DFT results

Crystal	Symmetry	System	Method	Calculated Eg [eV]	experimental value
rhombohedral Ag2PbGeCl6	R3	-	HISS	4.7	-
Sr2PdZn	R3m	-	r²SCAN+rVV10+SOC	0.0	-
tetragonal Pt5SnSb	P4/mmm	-	r²SCAN+SOC	0.0	-
orthorhombic LaSc2AlN4	Pmmm	at the lattice parameters of YSc2AlN4	DFT-LDA	0.0	-
rhombohedral Mo2Ru4AgAl	R-3m	at the lattice parameters of Mo2Ru4CuAl	HSE	0.0	-
rhombohedral Pb4HgS5	R-3m	-	r²SCAN	0.8	-
orthorhombic MgSiO3	Ibam	[001], [010] shear strain component = +2.25%	DD-r²SCANH	8.8	unstrained MgSiO3 (enstatite, Pbca): band gap = 8.8 eV (300 K, normal-incidence specular reflectance)
rhombohedral Ag6TeS6	R-3m	-	HSE	0.0	-